DFT results

orthorhombic NbMoIr2Co4 in Cmmm was studied in DFT (PBEsol), where its computed bandgap energy equals 0.00 eV.

Within BLYP, orthorhombic Mg2Au2Ga in Immm (remark: doubtful: it relaxed to a cell whose proportions differ from the given one's by over 8%) is found to have a computed bandgap energy of 0.00 eV.

hexagonal YSe in P6_3mc was studied in r2SCAN meta-GGA, where its enthalpy of formation equals -1.50 eV atom⁻¹.

tetragonal CrFe5Al2 in I4/mmm (+2.4% uniaxial strain along [001]) was studied in WC, where its magnetic moment per atom equals 0.49 Bohr magnetons per atom.